Computed values

## Cl transport along the Σ5 (001) twist grain boundary in fcc Ir
GGA-PBEsol results
remark: the same calculation in r2SCAN missed its lab check
migration barrier of the Cl_Ir–V_Ir complex in the [310] direction: 2.36 eV
migration barrier of the Cl_Ir–V_Ir complex in the [-130] direction: 2.36 eV